- CaAgIrF$_6$ (P$\bar{3}$1c, #163): DFT (r2SCAN) electron band mass 0.63 m_0
- RbHgRhF$_6$ (P312, #149): DFT (r2SCAN) electron band mass 1.10 m_0